Computed values

Q: What does PBE give for tetragonal Ca$_{2}$VGeO$_{6}$ (space group No. 123)?
A: The magnetic moment is 0.10 μB/atom.

Q: What does PBE give for a two-dimensional crystal of Mn$_{2}$VSbTe$_{5}$?
A: The magnetic moment is 1.26 μB/atom.

Q: What does PBE+U give for Mn3Fe2O6 (space group P1)?
A: The magnetic moment is 0.00 μB/atom.

Q: What does PBE give for MnPtGa (space group F-43m) (on the lattice of MnPtSb)?
A: The magnetic moment is 1.34 μB/atom.
In experiments on unstrained MnPtGa (C1_b half-Heusler, F-43m), the saturation moment per atom is 1.06 μB.

Q: What does r²SCAN give for rhombohedral Li$_{4}$Co$_{3}$NiO$_{8}$ (space group No. 166)?
A: The magnetic moment is 0.06 μB/atom.

Q: What does PBE give for rhombohedral Fe$_{2}$O$_{3}$ (space group No. 167) (-3% biaxial strain in the (0001) plane, other dimensions held)?
A: The magnetic moment is 0.40 μB/atom.
Experiment gives unstrained Fe2O3 (α (hematite), R-3c) a saturation moment per atom of 0.002 μB (in a saturating field, along perpendicular to [111], weak ferromagnetic moment of canted antiferromagnet).

Q: What does vdW-DF give for monoclinic VWO$_{5}$ (space group No. 9)?
A: The magnetic moment is 0.14 μB/atom.

Q: What does r²SCAN give for monoclinic MnBr$_{2}$ (space group No. 12) (at 3 GPa)?
A: The magnetic moment is 0.00 μB/atom.

Q: What does PBE give for trigonal NbW2ReSe8 (space group P3m1)?
A: The magnetic moment is 0.04 μB/atom.

Q: What does HSE06 give for cubic Mg$_{3}$VO$_{4}$ (space group No. 221)?
A: The magnetic moment is 0.00 μB/atom.

Q: What does PBE+U give for hexagonal Rb$_{3}$V$_{2}$F$_{9}$ (space group No. 194)?
A: The magnetic moment is 0.29 μB/atom.

Q: What does PBE give for rhombohedral LaSc$_{2}$FeO$_{6}$ (space group No. 146)?
A: The magnetic moment is 0.50 μB/atom.

Task: estimate the BLYP result for monoclinic CoZnO$_{2}$ (space group No. 8) (-3% biaxial strain in the (001) plane).
Answer: magnetic moment 0.75 μB/atom

Task: estimate the LDA result for hexagonal TiReSe$_{4}$ (space group No. 187).
Answer: magnetic moment 0.00 μB/atom

Task: estimate the PBE+U result for Li3FeF6 (space group R-3).
Answer: magnetic moment 0.50 μB/atom

Task: estimate the PBEsol result for KNaCr2Se4 (space group C2/m) (spins alternating (010) planes).
Answer: magnetic moment 0.00 μB/atom

Q: What does PBEsol+U give for monoclinic NaAgCuF$_{4}$ (space group No. 7) (+4.5% shear strain between [010] and [001])?
A: The magnetic moment is 0.14 μB/atom.

Task: estimate the PBE result for L10 MnGa (space group No. 123).
Answer: magnetic moment 1.24 μB/atom

Task: estimate the r²SCAN result for hexagonal Mn$_{2}$Zn$_{2}$Ga$_{2}$O$_{7}$ (space group No. 194).
Answer: magnetic moment 0.77 μB/atom

Task: estimate the rev-vdW-DF2 result for rhombohedral FeB$_{2}$N$_{3}$ (space group No. 155) (-2.4% biaxial strain in the (0001) plane).
Answer: magnetic moment 0.17 μB/atom

Task: estimate the PBE result for tetragonal CoCuAl$_{2}$ (space group No. 123).
Answer: magnetic moment 0.12 μB/atom

Q: What does LDA give for ilmenite-type MnSnO$_{3}$ (space group No. 148) (+3% biaxial strain in the (0001) plane, other dimensions held)?
A: The magnetic moment is 0.00 μB/atom.

Task: estimate the WC result for Fe2Ni (space group P-3m1).
Answer: magnetic moment 1.94 μB/atom

Q: What does PBE give for monoclinic PtNi$_{3}$ (space group No. 10)?
A: The magnetic moment is 0.52 μB/atom.
Experiment gives Ni0.75Pt0.25 (alloy) a saturation moment per atom of 0.44 μB.

Q: What does r²SCAN give for tetragonal Sn$_{2}$FeNbO$_{6}$ (space group No. 123)?
A: The magnetic moment is 0.47 μB/atom.

Q: What does PBEsol give for tetragonal Cr$_{3}$Mn$_{3}$Zn$_{2}$C$_{2}$ (space group No. 115) (remark: doubtful)?
A: The magnetic moment is 0.87 μB/atom.

Q: What does PBE+U give for orthorhombic MnNiF$_{4}$ (space group No. 65) (+2% biaxial strain in the (001) plane)?
A: The magnetic moment is 0.50 μB/atom.

Q: What does r2SCAN+rVV10 give for monoclinic SnReSe$_{4}$ (space group No. 10) (at 1 GPa)?
A: The magnetic moment is 0.11 μB/atom.

Q: What does revPBE give for orthorhombic CrNbS$_{4}$ (space group No. 65) (spins alternating (010) planes)?
A: The magnetic moment is 0.00 μB/atom.

Task: estimate the PBE result for orthorhombic W$_{3}$Cr$_{2}$Si$_{3}$ (space group No. 63).
Answer: magnetic moment 0.00 μB/atom

Task: estimate the PBEsol result for monoclinic AgCrS$_{2}$ (space group No. 12) (+2.4% biaxial strain in the (001) plane).
Answer: magnetic moment 0.00 μB/atom

Q: What does B3LYP give for orthorhombic Cr$_{2}$OSI$_{2}$ (space group No. 25)?
A: The magnetic moment is 1.00 μB/atom.